Computed values

Within PET-OMat-S (machine-learned potential), Ni₂Cu₃ in No. 12 ((001) plane strained biaxially by -2.4%) is found to have a volume of 11.0 Å³ per atom.

Within PBE+D3(BJ), AuO₂ in No. 136 is found to have a volume of 12.1 Å³ per atom.

ZrHfO₄ in No. 115 was studied in PET-MAD-S 1.6 (machine-learned potential), where its volume equals 11.2 Å³ per atom.

Within DFT-PBEsol, VTiCN in R3m (+1% uniaxial strain along [1-100]) is found to have a volume of 9.1 Å³ per atom.